DFT results

Compound; Symmetry; Case; Functional; Remark; Result
TaPt2S2Se4; Cm; -; r2SCAN+rVV10; -; DOS within ~0.2 eV of EF 0.425 states/eV per atom
hexagonal CrV5; P63/mmc, No. 194; -; hybrid DFT (HSE06); doubtful: it includes the strain energy of another functional's geometry; heat of formation 0.17 eV atom⁻¹
tetragonal Fe8Sn; I4/mmm, No. 139; -; DFT (r2SCAN); doubtful: it relaxed to a cell whose proportions differ from the given one's by over 8%; net magnetization 2.41 Bohr magnetons per atom
orthorhombic Al3Ca4Si; Pmm2, No. 25; Zn_Si, 1 in 4; DFT-PBEsol; -; DOS within ~0.4 eV of EF 0.606 states/eV per atom